Tl2Hg3S4 [C2/c, monoclinic] by r²SCAN+rVV10 => total magnetic moment per atom 0.00 μB per atom
TiReTc2 [Fm-3m, cubic] by DFT-r2SCAN => cell volume per atom 14.6 Å³/atom
Li6CuCo2O6F3 [P-31m, trigonal] by r²SCAN+U => formation energy -2.11 eV/atom
Li2ZrBi2 [P-3m1, trigonal] by r²SCAN+rVV10 => calculated bandgap energy 0.00 eV
SrGa2P2 [P6_3/mmc, hexagonal] by DFT-r2SCAN => conduction-band effective mass 0.34 m_e
Heusler LiPd2Ge [Fm-3m, cubic] by DFT-r2SCAN => photon-energy span of the hyperbolic band 0.00 eV, C* value in CIELAB colour space 22, CIE L* 76, a* value 8, CIE 1976 colour parameter b* 20, lowest principal plasma energy 7.23 eV
LiCaCu2P2 [P-3m1, trigonal] by DFT-r2SCAN => total magnetic moment per atom 0.00 μB per atom
CaMgHg [Pnma] by r²SCAN, for the best-conducting or the mean polarisation => energy ħω_pl of the lowest plasma resonance (highest-conductivity or mean polarisation) 7.74 eV
La2Ni2I [P6_3/mmc, hexagonal] by r²SCAN+rVV10 => total magnetic moment per atom 0.00 μB per atom
Li2WO4·H2O [P2_1, monoclinic] by DFT-PBEsol => maximum thickness-shear mode (TSM) coupling k² 12.5 %, maximum effective transverse piezoelectric coefficient e31,f 0.37 C/m2, maximum piezoelectric energy-harvesting FOM (e31,f)²/(ε_0ε_r) 2.7 GPa
cubic ZrP by DFT-PBEsol => isochoric thermal pressure coefficient γ_V at 300 K calculated with PBEsol 3.67 MPa/K, PBEsol magnitude of the mean linear thermal expansivity at T = 300 K 8.5 ppm/°C
Cu3NbPdTe4 [P-43m, cubic] by DFT-HSE06 => calculated E_g^dir 1.52 eV